Pd2CuIn(1 0 0) (I4/mmm, no. 139) (10.1 Å film) was studied in optB88-vdW (remark: doubtful), where its E_vac − EF equals 4.75 eV.

Within HSE06, Fe6ZnInN2 (Fm-3m, no. 225) is found to have a density of states within about 0.4 eV of the Fermi energy of 0.276 states/eV per atom, a spin polarisation of the electronic states near the Fermi level of -64.22 % and a max. atomic spin moment ms of 2.420 μB.

Within r2SCAN, a neutral O monovacancy (VO) in YbBi2O4Cl (P4/mmm, no. 123) (32-atom cell, from the pure elements) is found to have a formation enthalpy of -0.44 eV.

NaRhF6(0 0 1) (Fm-3m, no. 225) (8.3 Å film) was studied in r2SCAN, where its magnetic moment equals 0.25 μB per atom.